First-principles data

dissociative electron attachment to gas-phase S(OH) giving S⁻ + OH by CCSD(T)//ωB97X-D3(BJ) (remark: not checked against measurements) -> Eth (thermochemical, 0 K) 1.17 eV
dissociative electron ionisation of an isolated ZnH molecule (products: Zn, H⁺, 2 e⁻) by CCSD(T)//ωB97X-D3(BJ) (remark: not checked against measurements) -> Eth (thermochemical, 0 K) 14.44 eV
gas-phase dissociative electron attachment e⁻ + BuPO3H2 → CH3CH2CH2CH2PO2OH + H⁻, parent molecule: butylphosphonic acid by r²SCAN-D4//ωB97X-D3(BJ) (remark: not checked against measurements) -> Eth (thermochemical, 0 K) 3.74 eV
gas-phase dissociative electron attachment e⁻ + SnCp → Sn⁻ + Cp by r²SCAN-D4//ωB97X-D3(BJ) (remark: not checked against measurements) -> Eth (thermochemical, 0 K) 0.99 eV